crystal; symmetry; case; lab value; functional; result
YbFe4Ge2; P42/mnm; -; -; HSE06; "mean density of states in a window of roughly ±0.4 eV centred on EF 0.536 states/eV per atom; degree of spin polarisation around EF -33.57 %; largest local magnetic moment (spin contribution) 2.846 μ_B"
Ge4SiC; I-4m2; -; -; MVS; mean density of states in a window of roughly ±0.4 eV centred on EF 0.034 states/eV per atom
Ba3ScBi2O9; P-3m1; Ge substituting for Bi, 1 in 4; -; LDA; mean density of states in a window of roughly ±0.4 eV centred on EF 0.078 states/eV per atom
Mn3Ga; Pm-3m; -; Mn3Ga (D0_22, I4/mmm): ordered moment 3.29 μB (for Mn, 2b site, total magnitude, tilted 21 deg from c-axis, neutron diffraction), magnetic anisotropy constant 1 MJ/m³ (298 K); PBEsol; "mean density of states in a window of roughly ±0.4 eV centred on EF 1.354 states/eV per atom; degree of spin polarisation around EF 44.08 %; largest local magnetic moment (spin contribution) 1.432 μ_B; MAE per atom (> 0 for easy axis) 0.000 meV atom⁻¹; MCA energy density (+ easy axis, − easy plane) 0.000 MJ/m³; orbital moment m_orb of the most strongly magnetic element 0.008 μ_B"